Computed values

crystal; case; method; remark; most negative segregation energy among the sites, from the most stable site in bulk W (negative = attractive) [eV]
F solute at the Σ5 (310)[001] STGB in bcc W; solute coverage 1.26 atoms/nm²; r2SCAN; this method missed its lab check; -2.91